First-principles data

- tetragonal ScYN2 (P4/mmm): r²SCAN calculated band gap Eg 0.44 eV
- cubic AgAl3 (Pm-3m): r2SCAN+rVV10 electronic density of states near the Fermi level (within about 0.2 eV) 0.322 states/eV per atom, mean Fermi velocity ⟨vF⟩ 13.53 10⁵ m/s
- trigonal NaInO2 (P3m1), at 4 gigapascals: GGA-PBE average volume per atom 15.6 Å³/atom
- LiMgAs (F-43m), +1.5% uniaxial strain along [001]: HSE06@PBE calculated band gap Eg 1.97 eV